First-principles data

Task: estimate the an optimally tuned hybrid (PBE-based, with a spin-orbit correction) result for AlCu2GaS4 in I-4, no. 82.
Answer: calculated energy difference ΔE_g between the smallest direct and fundamental band gaps using the optimally tuned (OT) hybrid 0.00 eV

Task: estimate the an optimally tuned hybrid (PBE-based, with a spin-orbit correction) result for zinc telluride in P6_3mc, no. 186.
Answer: calculated energy difference ΔE_g between the smallest direct and fundamental band gaps using the optimally tuned (OT) hybrid 0.00 eV

Task: estimate the an optimally tuned hybrid (PBE-based, with a spin-orbit correction) result for chalcopyrite silver aluminum telluride.
Answer: calculated energy difference ΔE_g between the smallest direct and fundamental band gaps using the optimally tuned (OT) hybrid 0.00 eV

Q: What does an optimally tuned hybrid (PBE-based, with a spin-orbit correction) give for AlLa3Te6 in Cmc2_1, no. 36?
A: The calculated energy difference ΔE_g between the smallest direct and fundamental band gaps using the optimally tuned (OT) hybrid is 0.15 eV.

Task: estimate the an optimally tuned hybrid (PBE-based) result for InNdO4Sr in I4mm, no. 107 (remark: 4f levels left out).
Answer: calculated energy difference ΔE_g between the smallest direct and fundamental band gaps using the optimally tuned (OT) hybrid 0.73 eV, tuned fraction of short-range exact exchange 22.8 % and ⟨r²⟩ − ⟨r⟩² of the Wannier function used for tuning 1.75 Å²

Task: estimate the an optimally tuned hybrid (PBE-based, with a spin-orbit correction) result for BABF in P-62c, no. 190.
Answer: calculated energy difference ΔE_g between the smallest direct and fundamental band gaps using the optimally tuned (OT) hybrid 0.08 eV

Q: What does an optimally tuned hybrid (PBE-based, with a spin-orbit correction) give for gallium fluoride in R-3c, no. 167?
A: The calculated energy difference ΔE_g between the smallest direct and fundamental band gaps using the optimally tuned (OT) hybrid is 0.03 eV.

Task: estimate the an optimally tuned hybrid (PBE-based, with a spin-orbit correction) result for SnS2 in Fd-3m.
Answer: calculated energy difference ΔE_g between the smallest direct and fundamental band gaps using the optimally tuned (OT) hybrid 0.12 eV

Q: What does an optimally tuned hybrid (PBE-based) give for zircon-type scandium vanadate?
A: The calculated energy difference ΔE_g between the smallest direct and fundamental band gaps using the optimally tuned (OT) hybrid is 0.00 eV, the tuned fraction of short-range exact exchange is 21.4 % and the ⟨r²⟩ − ⟨r⟩² of the Wannier function used for tuning is 1.10 Å².

Q: What does an optimally tuned hybrid (PBE-based, with a spin-orbit correction) give for N3VZn2 in Cmc2_1, no. 36?
A: The calculated energy difference ΔE_g between the smallest direct and fundamental band gaps using the optimally tuned (OT) hybrid is 0.19 eV.

Q: What does an optimally tuned hybrid (PBE-based, with a spin-orbit correction) give for Cd2MgTe4Zn in I-4, no. 82?
A: The calculated energy difference ΔE_g between the smallest direct and fundamental band gaps using the optimally tuned (OT) hybrid is 0.00 eV.

Task: estimate the an optimally tuned hybrid (PBE-based, with a spin-orbit correction) result for cubic pyrochlore calcium pyroniobate.
Answer: calculated energy difference ΔE_g between the smallest direct and fundamental band gaps using the optimally tuned (OT) hybrid 0.00 eV

Q: What does an optimally tuned hybrid (PBE-based, with a spin-orbit correction) give for wurtsalt N2ZnZr?
A: The calculated energy difference ΔE_g between the smallest direct and fundamental band gaps using the optimally tuned (OT) hybrid is 0.69 eV.

Q: What does an optimally tuned hybrid (PBE-based, with a spin-orbit correction) give for Ba2Ge3O8 in C2/m, no. 12?
A: The calculated energy difference ΔE_g between the smallest direct and fundamental band gaps using the optimally tuned (OT) hybrid is 0.48 eV.

Q: What does an optimally tuned hybrid (PBE-based, with a spin-orbit correction) give for copper indium telluride in I-42d, no. 122?
A: The calculated energy difference ΔE_g between the smallest direct and fundamental band gaps using the optimally tuned (OT) hybrid is 0.00 eV.

Task: estimate the an optimally tuned hybrid (PBE-based, with a spin-orbit correction) result for TlMgPO4·6H2O in Pmn21.
Answer: calculated energy difference ΔE_g between the smallest direct and fundamental band gaps using the optimally tuned (OT) hybrid 0.11 eV

Task: estimate the an optimally tuned hybrid (PBE-based, with a spin-orbit correction) result for CsLiZnTe2 in I-4m2.
Answer: calculated energy difference ΔE_g between the smallest direct and fundamental band gaps using the optimally tuned (OT) hybrid 0.00 eV

Task: estimate the an optimally tuned hybrid (PBE-based) result for Cu3Er2RbS5 in Cmcm, no. 63 (remark: 4f levels left out).
Answer: calculated energy difference ΔE_g between the smallest direct and fundamental band gaps using the optimally tuned (OT) hybrid 0.07 eV, tuned fraction of short-range exact exchange 31.1 % and ⟨r²⟩ − ⟨r⟩² of the Wannier function used for tuning 2.29 Å²

Q: What does an optimally tuned hybrid (PBE-based, with a spin-orbit correction) give for MgS2Zn in P-4m2, no. 115?
A: The calculated energy difference ΔE_g between the smallest direct and fundamental band gaps using the optimally tuned (OT) hybrid is 0.00 eV.

Task: estimate the an optimally tuned hybrid (PBE-based, with a spin-orbit correction) result for Ag2CdSSe3Si in Cm, no. 8.
Answer: calculated energy difference ΔE_g between the smallest direct and fundamental band gaps using the optimally tuned (OT) hybrid 0.11 eV

Q: What does an optimally tuned hybrid (PBE-based, with a spin-orbit correction) give for MgHgSi2P4 in I-4?
A: The calculated energy difference ΔE_g between the smallest direct and fundamental band gaps using the optimally tuned (OT) hybrid is 0.03 eV.

Task: estimate the an optimally tuned hybrid (PBE-based, with a spin-orbit correction) result for silver thioarsenate in Pmn2_1, no. 31.
Answer: calculated energy difference ΔE_g between the smallest direct and fundamental band gaps using the optimally tuned (OT) hybrid 0.00 eV